DFT results

Within r²SCAN, S2Se4Sn2Zr [P3m1] (uniaxial strain ε = +1.2% along [0001]) is found to have a computed band gap of 0.83 eV.
B5InP3Sb3 [P3m1] was studied in r²SCAN, where its density equals 5.054 g/cm³, its mean distance to the nearest neighbour equals 2.102 Å, its lattice constant a equals 3.374 Å, its lattice constant c equals 20.89 Å and its mean distance from the B site to its 4 nearest neighbours equals 2.105 Å.
C2GaTa3 [P63/mmc] was studied in HSE06, where its density of states within about 0.4 eV of the Fermi level equals 0.143 states/eV per atom.
Ta2V4W3 [P-3m1] was studied in HSE06, where its computed band gap equals 0.00 eV.
Within r²SCAN, RuPd5 [P-62m] (+1.5% uniaxial strain along [11-20]) is found to have a mean transverse strain of -0.518 %.
Au4InPbTi6 [I4/mmm] was studied in HSE06 (remark: doubtful: the cells may be in different spin or electronic states, so their differences needn't come from the stated change), where its density of states within about 0.4 eV of the Fermi level equals 0.781 states/eV per atom and its energy of mixing from Ti3Au2In and Ti3Au2Pb in the P4/mmm structure equals 92.90 meV/atom.
Within HSEsol, Hf2S3Te [Pm] is found to have a computed band gap of 0.38 eV.
Within LDA, HfS2Se2Sn [Cm] (remark: doubtful: it includes the strain energy of another functional's geometry) is found to have an energy of formation of -0.89 eV/atom.
TiWMoIr [F-43m] was studied in PBEsol, where its phonon-limited resistivity at 300 K equals 45.5 μΩ cm.
HfRu2Sn2Zr [P-4m2] was studied in LDA, where its computed band gap equals 0.00 eV.
HfO8PbSr4 [P2/m] ([001]–[010] shear strain: +4.5%) was studied in PBEsol, where its lowest optical phonon at the zone centre (negative if imaginary) equals 34.53 cm⁻¹, its mean electronic relative permittivity equals 4.358 and its long-wavelength refractive index (mean over directions) equals 2.087.
Within PBEsol, GaO4Ta [F-43m] is found to have a shear modulus (Hill average) of 17.97 GPa, a Young's modulus (Hill average) of 50.70 GPa, a Poisson's ratio (Hill average) of 0.410, a longitudinal speed of sound in a polycrystal of 5.834 km/s and a transverse speed of sound in a polycrystal of 2.273 km/s.